DFT results

formula; symmetry; system; method; longitudinal modulus M passed to AMSET [GPa]
Cs₃Au₃Sb₂; R3̄m, no. 166; temperature: 600, carriers: holes, doping: 19; strained cells' stresses (r²SCAN+rVV10); 31
cubic antiperovskite Sr₃SbN; -; temperature: 300, bands: hse06, carriers: holes, doping: 19; strained cells' stresses (r²SCAN+rVV10); 109
CuAlI₄; I4̄, no. 82; temperature: 300, bands: hse06, carriers: holes, doping: 19; strained cells' stresses (r²SCAN+rVV10); 27
Bi₂GeTe₄; R3̄m, no. 166; temperature: 600, bands: hse06, carriers: holes, doping: 19; strained cells' stresses (r²SCAN+rVV10); 62